formula & space group & case & lab value & method & remark & formation enthalpy [eV atom⁻¹] \\
\hline
orthorhombic CuNi$_2$Mn & #65 & - & - & MACE-MPA-0 (machine-learned potential) & not the ground state & -0.02 \\
rhombohedral CoPtO$_2$ & #166 & - & - & rSCAN & doubtful: it includes the strain energy of another functional's geometry & -1.09 \\
monoclinic zirconium disulfide & #14 & - & ZrS2 (hexagonal, P-3m1): formation enthalpy = -577.4 kJ/mol, or -1.995 eV/atom (298 K) & GGA-PBEsol & - & -1.57 \\
W2SSe3 & P-3m1 & - & - & PET-OMAD-S+D3(BJ) (machine-learned potential) & - & -0.68 \\
trigonal AuCu$_2$Cl$_3$ & #164 & - & - & GGA-PBEsol & - & -0.14 \\
tetragonal ordered Ge$_{0.25}$Si$_{0.75}$ & #115 & - & - & AM05 & - & 0.01 \\
orthorhombic Al$_2$Co & #70 & - & - & PET-OMat-S (machine-learned potential) & - & -0.42 \\
rhombohedral ordered KCl$_{0.5}$I$_{0.5}$ & #166 & - & - & RPBE & - & -1.74 \\
tetragonal Ru$_3$Mn & #123 & - & - & r²SCAN & doubtful & 0.25 \\
Ta4WNbC6 & P3m1 & - & - & GGA-PBE & - & -0.51 \\
ferroelectric orthorhombic zirconia & - & - & ZrO2 (monoclinic, P21/c): formation enthalpy = -1100.6 kJ/mol (298 K) & SevenNet-0+D3(BJ) (machine-learned potential) & - & -3.42 \\
HgAl2S4 & I-4 & - & - & r²SCAN & - & -1.00 \\
hexagonal AsTe & #194 & starting prototype: wurtzite & - & PET-OMAD-S (machine-learned potential) & - & 0.28 \\
orthorhombic ordered MgS$_{0.6}$Se$_{0.2}$Te$_{0.2}$ & #44 & - & - & MACE-MPA-0 (machine-learned potential) & - & -1.26 \\
Mg2PbAsBr3 & P4/mmm & - & - & GGA-PBE & - & -0.95 \\
monoclinic AlAuO$_3$ & #15 & - & - & GGA-PBEsol & - & -1.43 \\
triclinic VCu$_4$O$_4$ & #2 & - & - & PBE+U & - & -1.17 \\
Nb2Si4C5 & R-3m & - & - & rev-vdW-DF2 & doubtful: it includes the strain energy of another functional's geometry & -0.06 \\
trigonal AlMgLiF$_6$ & #149 & - & - & GGA-PBE & - & -3.38 \\
hexagonal Al$_2$LaB & #180 & - & - & GGA-PBE & - & -0.17 \\
zinc-blende molybdenum mononitride & - & - & MoN (phase not stated): formation enthalpy = -70 kJ/mol & DFT-LDA & - & -0.63 \\
rhombohedral ordered InGa$_{0.5}$Al$_{0.5}$O$_3$ & #146 & - & - & r²SCAN & doubtful: it includes the strain energy of another functional's geometry & -2.18 \\
monoclinic HfCe$_3$O$_8$ & #12 & - & - & MACE-MPA-0+D3(BJ) (machine-learned potential) & - & -3.67 \\
trigonal ordered Cd$_{0.5}$Hg$_{0.5}$S & #156 & - & - & PET-MAD-S 1.6 (machine-learned potential) & - & -0.53 \\